Computed values

* Cd4SSe3 (Cm, #8): MACE-MPA-0 (machine-learned potential) lowest Γ-point phonon frequency excluding acoustic modes (imaginary reported as negative) 34.92 cm-1
* Mo5PtAl2 (P-4m2, #115): SevenNet-0 (machine-learned potential) lowest Γ-point phonon frequency excluding acoustic modes (imaginary reported as negative) 75.24 cm-1
* InAl4As4Sb (R3m), on the lattice of InAl4P4Sb: PET-OMat-S (machine-learned potential) lowest Γ-point phonon frequency excluding acoustic modes (imaginary reported as negative) 23.70 cm-1
* V5Au (Cmmm, #65): PET-MAD-S 1.6 (machine-learned potential) lowest Γ-point phonon frequency excluding acoustic modes (imaginary reported as negative) 112.7 cm-1